{"formula": "In2GaAlO6", "sg": "Cm", "case": "-3.6% biaxial strain in the (100) plane, other dimensions held", "xc": "LDA", "mean electron effective mass [electron masses]": 0.25}
{"formula": "In2MgSe4", "sg": "No. 227", "xc": "r2SCAN+D3(BJ)", "theoretical smallest direct gap [eV]": 1.508}
{"formula": "VSiO4", "sg": "I41md", "xc": "PBEsol", "theoretical band gap [eV]": 0.33}
{"formula": "NbO8TaV2", "sg": "No. 12", "xc": "r2SCAN", "remark": "doubtful: it includes the strain energy of another functional's geometry", "formation energy [eV per atom]": -2.78}
{"formula": "B2 MgSc", "case": "-0.8% [110] uniaxial strain", "xc": "PET-MAD-S 1.6 (machine-learned potential)", "energy relative to the unstrained cell [meV/atom]": 0.360, "uniaxial stress, positive in tension [GPa]": -0.619}
{"formula": "Al2LaO12Sc5", "sg": "No. 8", "case": "with the lattice vectors of LaY5Al2O12", "xc": "PBE", "remark": "doubtful", "mean electron effective mass [electron masses]": 7.07}
{"formula": "Bi2GeSb2Se7", "sg": "No. 156", "case": "(0001) plane strained biaxially by +0.5%", "xc": "HSE06@PBE", "remark": "doubtful: the step to a band edge, which was taken from another method's bands, may not hold here", "theoretical smallest direct gap [eV]": 0.304}
{"formula": "LuNi5", "sg": "No. 191", "case": "(11-20) plane strained biaxially by -2.4%", "xc": "PBEsol", "density of states within about 0.2 eV of the Fermi level [states/eV per atom]": 1.094, "spin polarisation near the Fermi level [%]": -10.20, "largest spin moment on one atom [μB]": 0.268, "energy relative to the unstrained cell [meV/atom]": 15.75, "mean in-plane stress, positive in tension [GPa]": -8.174}